Computed values

r2SCAN meta-GGA gives VHfO4 (Pc, #7) a calculated band gap of 0.42 eV.
PBE0@PBE predicts that a sheet of Sb2STe2 has a calculated band gap of 1.79 eV.
PBE0 predicts that MgGeTe3 (Pm, #6) (biaxial ε∥ = +1.2%, (001) plane) has a calculated band gap of 1.37 eV.
As measured, unstrained TaLiO3 (R3c) has a band gap of 4.7 eV. PW91 gives paraelectric TaLiO3 (-0.75% uniaxial deformation along [1-100]) a calculated band gap of 3.13 eV.
HSE06 hybrid DFT gives B4N3P (Pmm2, #25) a calculated band gap of 2.10 eV.
When unstrained Al2O3 (θ, C2/m) is measured, the band gap is 7.4 eV. HSE06@PBE predicts that θ-Al2O3 (C2/m, #12) (biaxial ε∥ = -1.6%, (001) plane) has a calculated band gap of 6.63 eV.
PBE0 gives CsCrP2Se7 (C2) a calculated band gap of 2.86 eV.
When ZnSe (P63mc) is measured, the band gap is 2.83 eV (wurtzite, 300 K). DFT (PBE) gives wurtzite ZnSe (P63mc) a calculated band gap of 1.39 eV.
PBE+D4 predicts that Ga3InSe3S (P3m1, #156) (strained +3% in shear between [11-20] and [0001]) has a calculated band gap of 0.56 eV.
SCAN predicts that a freestanding sheet of MoTaSe4 (uniaxially strained in-plane by +1%, normal to a shortest lattice vector) has a calculated band gap of 0.00 eV.
r2SCAN meta-GGA predicts that Pb2LiCsBr6 (P4/mmm, #123) has a calculated band gap of 1.98 eV.
optB88-vdW predicts that W2Se3Te (P3m1, #156) (biaxial ε∥ = +1%, (0001) plane) has a calculated band gap of 0.63 eV.